Simulation summary

optPBE-vdW gives InRhCu10 (Cm, No. 8) (remark: doubtful: it includes the strain energy of another functional's geometry) an energy of mixing from RhCu5 and InCu5 in the Amm2 structure of -45.86 meV/atom.